ωB97M-V/SMD//B3LYP-D4 predicts that Si(OSiH3)2(OH)–CH3 + OH⁻(aq) (Si–C cleavage, low-k SiCOH cluster model) (extra explicit waters: 3, etchant: 1 M, mechanism: associative) (remark: this method missed its lab check) has a gas-phase electronic term ΔE‡_gas of the Gibbs energy of activation at 25 °C of 108.6 kJ mol⁻¹, a contribution of implicit solvation to the free energy of activation at 25 °C of 33.2 kJ mol⁻¹, a ΔZPE‡ at 25 °C of -6.5 kJ mol⁻¹, a thermal correction to ΔH‡ at 25 °C (ZPE not included) of -3.6 kJ mol⁻¹ and an entropic barrier −TΔS‡ at 25 °C of 8.2 kJ mol⁻¹.
ωB97M-V/SMD//B3LYP-D4 predicts that the aqueous cleavage of the Ge-O bond of Ge(OH)3-OSiH3 (a cluster model of SiGe's oxide) by H2O2 (keeping its O-O bond) (3 further explicit waters, etchant at 1 mol/L, associative path) (remark: this method missed its lab check) has a gas-phase electronic term ΔE‡_gas of the Gibbs energy of activation at 25 °C of -20.5 kJ mol⁻¹, a contribution of implicit solvation to the free energy of activation at 25 °C of 28.3 kJ mol⁻¹, a ΔZPE‡ at 25 °C of 1.9 kJ mol⁻¹, a thermal correction to ΔH‡ at 25 °C (ZPE not included) of -4.2 kJ mol⁻¹ and an entropic barrier −TΔS‡ at 25 °C of 65.4 kJ mol⁻¹.